Computed values

rhombohedral BiSbTe₃ (R3m) by AMSET without the carriers' screening of phonons (r2SCAN's bands fitted to HSE06's, with spin-orbit coupling) => S (AMSET, ne = 10¹⁹ cm⁻³, T = 600 K) -117 μV/K, polar optical phonon scattering rate of electrons in the pure crystal at 600 K 53.2 per ps
tetragonal BaLa₂Se₂F₄ (I4/mmm) by r2SCAN with the gap of HSE06, with independent particles => thin-film extinction coefficient (k) at λ = 193 nm 1.71, film RI at 193 nm 2.26
beta-Hf₂O(PO₄)₂ by DFT-r2SCAN => κL along the highest-κ direction at room temperature (r2SCAN, BTE) 7.65 W/m-K
YTcRu (Imma), (101) surface by DFT-r2SCAN => electron work function 2.59 eV
cubic RaTe (Fm-3m) by DFT-r2SCAN => shear modulus of elasticity 16 GPa, elastic modulus 41 GPa
tetragonal Ti₃In (I4/mmm) by DFT-r2SCAN => majority-minus-minority spin polarisation of the current 0.00 %, smallest principal value of the plasma frequency tensor 1.48 eV, largest plasma energy ħω_p along any direction 2.48 eV, ρλ product 26.6 10⁻¹⁶ Ω m², ρλ figure of merit along the optimum axis 22.3 10⁻¹⁶ Ω m², worst-axis ρλ product 43.0 10⁻¹⁶ Ω m²
tetragonal OsIr₂Al₂Ge₅ (I4/mmm) by r2SCAN, for the best-conducting or the mean polarisation (remark: above a zero of ε1 at 0.77 eV that is too damped to count) => lowest plasmon energy ħω_p (highest-conductivity or averaged polarization) 20.30 eV
orthorhombic MnGeO₄ (Pmn2₁) by HSEsol => theoretical minimum direct band gap 2.94 eV, theoretical band gap with SOC 2.69 eV, mass density 5.90 g cm⁻³, energy relative to competing phases 0 meV atom⁻¹
tetragonal Zr₂Ru₄SnGe (P4/mmm) by r2SCAN+rVV10 => net magnetic moment μ 0.00 μB/atom
orthorhombic Zn₇CoTe₈ (Pmm2) by DFT-HSE06 => theoretical band gap with SOC 1.94 eV
tetragonal MgAs₂ (I4₁22) by r2SCAN+rVV10 => mass density 4.04 g cm⁻³, energy relative to competing phases 48 meV atom⁻¹, cohesive energy 3.06 eV/atom
rhombohedral CrZrV₂O₆ (R3) by DFT-r2SCAN => shear modulus of elasticity 87 GPa, elastic modulus 228 GPa